Simulation summary

Calculations on Sc3Te2Se (P-3m1) with GGA-PBEsol yield a lowest ω<sub>opt</sub>(Γ) (< 0 if imaginary) of 98.19 cm⁻¹.

Calculations on Pb<sub>3</sub>SrO<sub>4</sub> (lead strontium oxide) (Pm-3m) with GGA-PBEsol yield a mean atomic volume of 17 Å3/atom.

Calculations on KLi<sub>2</sub>As (potassium lithium arsenide) (R-3m) with r2SCAN0 yield a calculated bandgap of 2.0 eV.

With MACE-MPA-0 (machine-learned potential), we obtain for Hf2Mo (Cmcm) (+1% uniaxial strain along [010]) a strain energy of 0.793 meV/atom and a longitudinal stress in uniaxial tension (+) or compression (−) of 1.305 GPa.

Calculations on Ag<sub>2</sub>Ba<sub>2</sub>H<sub>2</sub>SeTe (P4mm) (on the lattice of Ba2Ag2SeTeF2) with PET-MAD-S 1.6+D3(BJ) (machine-learned potential) yield a lowest ω<sub>opt</sub>(Γ) (< 0 if imaginary) of 51.86 cm⁻¹.

With GGA-PBEsol, we obtain for CuPSSi (R3m) an arithmetic mean of the Voigt and Reuss shear moduli of 46.76 GPa, a VRH Young's modulus of 121.4 GPa, an elastic stiffness constant C<sub>11</sub> of 166.9 GPa, an elastic stiffness constant C<sub>12</sub> of 70.02 GPa, an elastic stiffness constant C<sub>13</sub> of 60.02 GPa and an elastic stiffness constant C<sub>33</sub> of 186.3 GPa.

Calculations on Ag2CdSnBr6 (R3) (on the lattice of Na2CdSnBr6) with GGA-PBEsol yield a lowest ω<sub>opt</sub>(Γ) (< 0 if imaginary) of 30.18 cm⁻¹, an orientationally averaged electronic relative permittivity ε<sub>r</sub>,∞ of 5.563 and a static refractive index n(0) averaged over directions of 2.359.

With HISS, we obtain for ordered Cd<sub>0.2</sub>Zn<sub>0.8</sub>S<sub>0.6</sub>Te<sub>0.4</sub> (R3m) (+1.5% biaxial strain in the (11-20) plane) a calculated lowest direct bandgap of 1.475 eV, a strain energy of 3.885 meV/atom and an average in-plane normal stress (+ tensile, − compressive) of 1.708 GPa.

With DFT-LDA, we obtain for the Ti-V compound Ti<sub>2</sub>V (Cmcm) a DOS near E<sub>F</sub> (about ±0.2 eV) of 1.439 states/eV per atom.

Calculations on ordered Hg<sub>0.5</sub>Cd<sub>0.5</sub>Se<sub>0.75</sub>Te<sub>0.25</sub> (P-4m2) with DFT-LDA yield an elastic stiffness constant C<sub>44</sub> of 21.86 GPa, a Poisson's ratio (Hill) of 0.374, a longitudinal sound speed in the polycrystalline material of 3.251 km s⁻¹, a v<sub>t</sub> (polycrystal) of 1.457 km s⁻¹ and a Debye characteristic temperature from elastic data of 159.1 K.

With DFT-LDA, we obtain for Pd<sub>7</sub>PtB<sub>4</sub> (palladium platinum boride) (Cm) (remark: doubtful: it includes the strain energy of another functional's geometry) a mixing energy relative to Pd<sub>2</sub>B and Pt<sub>2</sub>B in the Pnnm structure of -10.60 meV/atom.

With DFT-LDA, we obtain for L-FMg<sub>2</sub>N (at 20 GPa) a calculated bandgap of 2.8 eV.